DFT results

When orthorhombic BrF2KPb(110) in Cmcm (10.8 Å film) is calculated with r2SCAN, the surface energy per unit area is 0.28 J m⁻².